DFT results

Q: What does rev-vdW-DF2 give for Ir(Me-amd)(CO)2 adsorbed on Ir(111) precovered with 6.2 CH3 per nm² (1.61 nm² cell, Me-amd: N,N'-dimethylacetamidinate) (remark: a rough estimate, and no saddle)?
A: The energy cost of forcing the molecule through the layer, with respect to the gas is 0.40 eV.